1. NaLiH2S2 in C2, neutral S vacancy, 24-atom cell, from the pure elements: DFT (PBEsol) defect formation enthalpy ΔH$_f$ 2.25 eV
2. beta-arsenic telluride in R$\bar{3}$m, In$_\text{Te}$ defect (3-fold site), substituted fraction x = 1/21: r2SCAN+D3(BJ) length of lattice vector a 4.063 Å, length of lattice vector c 29.27 Å, average bond length at the dopant site (3 nearest neighbors) 2.827 Å, per-atom volume change ΔV/V$_0$ -0.810 %
3. In$_2$S$_2$Te in I4$_1$md, Cl$_\text{S}$ defect, substituted fraction x = 1/12: r2SCAN meta-GGA calculated maximum bandgap in the neighbourhood of the Fermi energy 1.327 eV, calculated energy of the lowest unoccupied state relative to the highest occupied state 0.000 eV
4. Sr$_3$Sn$_4$Sb in I4/mcm, La$_\text{Sr}$ defect (11-fold site), substituted fraction x = 1/12: HSE06 hybrid DFT electronic density of states near the Fermi level (within about 0.4 eV) 0.374 states/eV per atom
5. TiW$_2$Al$_9$ in Fmmm: r2SCAN+SOC (remark: doubtful: it includes the strain energy of another functional's geometry) mixing energy relative to TiAl$_3$ and WAl$_3$ in the I4/mmm structure -42.14 meV atom⁻¹
6. Rb2AuCl in R-3m, neutral Li interstitial, 28-atom cell, from the pure elements: r2SCAN+D4 (remark: doubtful) defect formation enthalpy ΔH$_f$ 0.27 eV
7. ZrTa$_4$C$_3$ in P6$_3$/mmc, Ge$_\text{C}$ defect (site 1 of 2), Ge doping level: 16.7%: r2SCAN meta-GGA length of lattice vector a 3.136 Å, length of lattice vector c 27.16 Å, average bond length at the dopant site (6 nearest neighbors) 2.790 Å, per-atom volume change ΔV/V$_0$ 5.526 %
8. Cs$_2$Tl$_3$Cl$_5$ in C2/m, (010) face, 4.6 Å thick film: HSE06 hybrid DFT mean nearest-neighbour (NN) spacing 3.020 Å, slab thickness between the outermost nuclei 2.409 Å, shortest interatomic distance 2.931 Å